compound; symmetry; system; theory; result; expt.
Ge1 S1 Se1; No. 164; (0001) plane strained biaxially by +1.5%; PBE+D3(BJ); "unit-cell edge length a 3.550 Å; unit-cell edge length c 11.54 Å; volumetric mass density 4.844 g/cm³; avg. NN distance rNN 2.508 Å; shortest Se–neighbor distance in the first coordination shell 2.555 Å; longest Se bond length in the first coordination shell 2.555 Å"; unstrained Ge1 S1 Se1 (β): density = 3.6 g/cm³ (after shock compression)
rutile (TiO2); -; -; r2SCAN meta-GGA; "unit-cell edge length a 4.597 Å; unit-cell edge length c 2.954 Å; volumetric mass density 4.250 g/cm³; avg. NN distance rNN 1.948 Å; shortest O–neighbor distance in the first coordination shell 1.948 Å; longest O bond length in the first coordination shell 1.980 Å"; a = 4.59 Å (tP6), density = 4.24 g/cm³ (rutile, specific gravity)
Hg2SSe; R3m; -; HSE06 hybrid DFT; theoretical Eg 0.00 eV; -
MgTaO3; Pm-3m; -; vdW-DF; incompressibility 184 GPa; -